Calculated properties

1. gas-phase reaction B(iPr)3 → BH(iPr)2 + propene: transition-state theory on r2SCAN-D4//PBE0-D3(BJ) (remark: not checked against measurements) decadic logarithm of k∞ in s⁻¹ at a temperature of 200 °C -1.3, decadic logarithm of k∞ in s⁻¹ at a temperature of 300 °C 1.3, decadic logarithm of k∞ in s⁻¹ at a temperature of 400 °C 3.0
2. gas-phase reaction AlMe2Et → AlHMe2 + C2H4: transition-state theory on PBE0-D3(BJ) (remark: not checked against measurements; the saddle lies below the separated products) decadic logarithm of k∞ in s⁻¹ at a temperature of 200 °C -2.3, decadic logarithm of k∞ in s⁻¹ at a temperature of 300 °C 0.2, decadic logarithm of k∞ in s⁻¹ at a temperature of 400 °C 2.0
3. gas-phase reaction Bi(NEtMe)3 → BiH(NEtMe)2 + MeN=CHMe: transition-state theory on r2SCAN-D4//PBE0-D3(BJ) (remark: not checked against measurements) decadic logarithm of k∞ in s⁻¹ at a temperature of 200 °C -5.3, decadic logarithm of k∞ in s⁻¹ at a temperature of 300 °C -2.0, decadic logarithm of k∞ in s⁻¹ at a temperature of 400 °C 0.3
4. gas-phase reaction Ti(OEt)4 → TiH(OEt)3 + MeCHO: transition-state theory on r2SCAN-D4//PBE0-D3(BJ) (remark: not checked against measurements; the saddle lies below the separated products) decadic logarithm of k∞ in s⁻¹ at a temperature of 200 °C -9.9, decadic logarithm of k∞ in s⁻¹ at a temperature of 300 °C -5.8, decadic logarithm of k∞ in s⁻¹ at a temperature of 400 °C -2.9
5. gas-phase reaction ZrCl3(NEt2) → ZrCl3(NHEt) + C2H4: transition-state theory on ωB97M(2)//PBE0-D3(BJ) (remark: not checked against measurements) decadic logarithm of k∞ in s⁻¹ at a temperature of 200 °C -20.4, decadic logarithm of k∞ in s⁻¹ at a temperature of 300 °C -14.4, decadic logarithm of k∞ in s⁻¹ at a temperature of 400 °C -10.1
6. gas-phase reaction PH2(OEt) → PH + EtOH: transition-state theory on ωB97M(2)//PBE0-D3(BJ) (remark: not checked against measurements; the products need a change of spin) decadic logarithm of k∞ in s⁻¹ at a temperature of 200 °C -16.0, decadic logarithm of k∞ in s⁻¹ at a temperature of 300 °C -10.8, decadic logarithm of k∞ in s⁻¹ at a temperature of 400 °C -7.1
7. gas-phase reaction Pb(NEtMe)4 → Pb(NHMe)(NEtMe)3 + C2H4: transition-state theory on PBE0-D3(BJ) (remark: not checked against measurements) decadic logarithm of k∞ in s⁻¹ at a temperature of 200 °C -12.2, decadic logarithm of k∞ in s⁻¹ at a temperature of 300 °C -7.7, decadic logarithm of k∞ in s⁻¹ at a temperature of 400 °C -4.5
8. gas-phase reaction GeMe3Et → GeHMe3 + C2H4: transition-state theory on CCSD(T)//PBE0-D3(BJ) (remark: not checked against measurements) decadic logarithm of k∞ in s⁻¹ at a temperature of 200 °C -31.5, decadic logarithm of k∞ in s⁻¹ at a temperature of 300 °C -23.7, decadic logarithm of k∞ in s⁻¹ at a temperature of 400 °C -18.2
9. gas-phase reaction Si(iBu)Cl3 → SiHCl3 + Me2C=CH2: transition-state theory on CCSD(T)//PBE0-D3(BJ) (remark: not checked against measurements) decadic logarithm of k∞ in s⁻¹ at a temperature of 200 °C -20.2, decadic logarithm of k∞ in s⁻¹ at a temperature of 300 °C -14.4, decadic logarithm of k∞ in s⁻¹ at a temperature of 400 °C -10.3
10. gas-phase reaction SbH2F → SbH + HF: transition-state theory on ωB97M(2)//PBE0-D3(BJ) (remark: not checked against measurements; the products need a change of spin) decadic logarithm of k∞ in s⁻¹ at a temperature of 200 °C -11.5, decadic logarithm of k∞ in s⁻¹ at a temperature of 300 °C -7.1, decadic logarithm of k∞ in s⁻¹ at a temperature of 400 °C -4.0
11. gas-phase reaction SnMe3(OMe) → SnHMe3 + HCHO: transition-state theory on ωB97M(2)//PBE0-D3(BJ) (remark: not checked against measurements) decadic logarithm of k∞ in s⁻¹ at a temperature of 200 °C -11.9, decadic logarithm of k∞ in s⁻¹ at a temperature of 300 °C -7.5, decadic logarithm of k∞ in s⁻¹ at a temperature of 400 °C -4.5
12. gas-phase reaction HfCl3(OiPr) → HfHCl3 + Me2CO: transition-state theory on ωB97M(2)//ωB97M-V (remark: not checked against measurements; the saddle lies below the separated products) decadic logarithm of k∞ in s⁻¹ at a temperature of 200 °C -10.4, decadic logarithm of k∞ in s⁻¹ at a temperature of 300 °C -5.4, decadic logarithm of k∞ in s⁻¹ at a temperature of 400 °C -2.5